DFT results

PBEsol predicts that Cu substituting for Sn (site 2 of 2) in Sn3Sb2Se6 (P-31m) (substituted fraction x = 1/9) (remark: doubtful) has a mean density of states in a window of roughly ±0.4 eV centred on EF of 0.192 states/eV per atom. LDA gives W3CoNiAl3 (P-62c) a mean density of states in a window of roughly ±0.4 eV centred on EF of 0.776 states/eV per atom. LDA predicts that D019 WIr3 (P6_3/mmc) has a mean density of states in a window of roughly ±0.4 eV centred on EF of 0.566 states/eV per atom. v2-sregTM gives As substituting for Ge (site 1 of 3) in Sr2PdNi3Ge4 (C222) (substituted fraction x = 1/12) a mean density of states in a window of roughly ±0.4 eV centred on EF of 0.571 states/eV per atom. HSE06 predicts that Ni3CuS8 (R-3) has a mean density of states in a window of roughly ±0.4 eV centred on EF of 0.447 states/eV per atom. SG4 predicts that ordered Sn0.5Ge0.5 (Cm) has a mean density of states in a window of roughly ±0.4 eV centred on EF of 0.110 states/eV per atom. TASK gives ordered Sn0.2Ge0.6Si0.2 (Imm2) a mean density of states in a window of roughly ±0.4 eV centred on EF of 0.013 states/eV per atom. PBEsol predicts that Fe3Pt5Ni2 (P2/m) has a mean density of states in a window of roughly ±0.4 eV centred on EF of 0.958 states/eV per atom, a spin polarization ratio near the Fermi energy of -30.51 % and a maximum local spin moment of 2.976 μB. r²SCAN+SOC predicts that a neutral Ti monovacancy in Hf3NbTi2C6 (C2/m) (24-site supercell) has a mean density of states in a window of roughly ±0.4 eV centred on EF of 0.290 states/eV per atom. LDA gives P substituting for Se (site 2 of 3) in TiMoSe3Te (P3m1) (substituted fraction x = 1/12) a mean density of states in a window of roughly ±0.4 eV centred on EF of 0.454 states/eV per atom. OFR2 gives Pb substituting for Co (12-fold site) in Co2Al5 (P6_3/mmc) (substituted fraction x = 1/8) a mean density of states in a window of roughly ±0.4 eV centred on EF of 0.382 states/eV per atom. LDA gives Cd substituting for Al (next to 8 Al and 4 W) in Ti2WAgAl8 (P4mm) (substituted fraction x = 1/16) a mean density of states in a window of roughly ±0.4 eV centred on EF of 0.560 states/eV per atom and a maximum local spin moment of 0.000 μB.